{"compound": "Pb2SrO2BrCl", "space_group": "P-1", "method": "rev-vdW-DF2", "SrPb2O2Cl2–SrPb2O2Br2 mixing energy (C2/m endmembers as reference) [meV per atom]": 1.904}
{"compound": "Pb4Sr2O4Br3Cl", "space_group": "P1", "method": "DFT (LDA)", "SrPb2O2Cl2–SrPb2O2Br2 mixing energy (C2/m endmembers as reference) [meV per atom]": 1.102}